formula	method	result
Pm-3m LaAlO3(100) on Fd-3m C(100)	r²SCAN+rVV10	d_min (film–substrate) 1.33 Å
WSi₂ (101) (molybdenum disilicide structure)–Re (0001) interface	r²SCAN+rVV10	film–substrate separation 1.89 Å